Within PET-OMAD-S (machine-learned potential), YRh3P (space group I4mm) is found to have a softest optical mode frequency at q = 0 (negative if unstable) of 114.1 cm^-1.
Within r2SCAN+SOC, GaAl3N2As2 (space group P3m1) (with the lattice vectors of GaAl3N2P2) is found to have a DOS near E_F (about ±0.2 eV) of 0.065 states/eV per atom.
Within PET-OMAD-S (machine-learned potential), KIn2Cu3P2 (space group R-3m) (on the lattice of KNa2Cu3P2) (remark: without LO-TO splitting) is found to have an ω_max(Γ) of 352 cm^-1.
Within r2SCAN, CuSn (space group P21/m) is found to have a softest optical mode frequency at q = 0 (negative if unstable) of 82.21 cm^-1.
Within PBEsol, LaFe2SiP (space group I4mm) is found to have a bulk elastic modulus of 131 GPa.
Within SCAN+rVV10, BaRu2S4O2 (space group C2) is found to have an enthalpy of formation of -1.02 eV per atom.
Within HSEsol, TaP2 (space group P6/mmm) is found to have a calculated energy gap of 0.00 eV.
Sc2Ga3N5 (space group Imm2) was studied in MS-B86bl, where its calculated energy gap equals 2.64 eV.